| compound | space group | theory | volume [Å³/atom] |
|---|---|---|---|
| As4BeGe2Zn | I-42m, no. 121 | PBEsol | 20.9 |